LDA predicts that a substitutional N impurity at the O site in ordered Mg₀.₂₅Cd₀.₂₅Zn₀.₅O (I-4, #82) (on 1 of 16 sublattice sites) has a calculated energy gap between occupied and unoccupied states of 0.000 eV. PBEsol gives a substitutional Sn impurity at the Ge site in Hf₂GeSb (P6₃/mmc, #194) (on 1 of 8 sublattice sites) an electronic DOS in a window of about ±0.4 eV centered on the Fermi energy of 0.474 states/eV per atom. r2SCAN predicts that ordered In₀.₆Al₀.₂Ga₀.₂Sb₀.₂As₀.₈ (Cm, #8) has a ρ of 5.261 g/cc, a mean NN distance of 2.540 Å, an a of 14.14 Å, a b-axis lattice constant of 4.249 Å, a lattice parameter c of 10.43 Å and a β (conventional cell) of 119.7 deg. r2SCAN gives a substitutional Ni impurity at the Cu site in L21 TiCu₂Al (on 1 of 16 sublattice sites) an electronic DOS in a window of about ±0.4 eV centered on the Fermi energy of 0.390 states/eV per atom. HSE06 predicts that a slab model of the (100) surface of V₂WSi₂ (≈10-Å-thick layer, indices in the ordered crystal's lattice basis) has a calculated bandgap energy of 0.00 eV. PBEsol predicts that La₄N₂SSe₂ (C2/m, #12) has a volume of 23.5 Å³ per atom. LDA gives the (110) surface of Sc2HfIn (P4/mmm) (4.6 Å film) an electronic DOS in a window of about ±0.2 eV centered on the Fermi energy of 1.050 states/eV per atom. r2SCAN gives a substitutional Bi impurity at the Sc site in ScHCl (R-3m, #166) (on 1 of 8 sublattice sites) an electronic DOS in a window of about ±0.4 eV centered on the Fermi energy of 0.161 states/eV per atom. HSE06 predicts that the inverse Heusler Mn₂CoSb (110) surface (8.3 Å slab) (remark: doubtful) has a workfunction of 4.39 eV. r²SCAN+D3(BJ) predicts that TiCl2I (Cmcm) (remark: doubtful: it includes the strain energy of another functional's geometry) has a formation enthalpy of -1.67 eV atom⁻¹. r2SCAN predicts that a neutral vacancy on the Pd sublattice (site 1 of 3) in Ba₂MgPd₄Sb₃ (P-4m2, #115) (40-atom simulation cell) has an electronic DOS in a window of about ±0.4 eV centered on the Fermi energy of 0.449 states/eV per atom. HSE06 gives a slab model of the (001) surface of ZrNb₂Mo₂ (thickness ≈ 9 Å, indices referred to the ordered cell, Ta substituted for the outermost Mo) a calculated bandgap energy of 0.00 eV.